First-principles data

| Formula | Space group | Method | Surface energy σ [J m-2] |
|---|---|---|---|
| ThNF(101) surface | Pnma | DFT (r2SCAN) | 0.87 |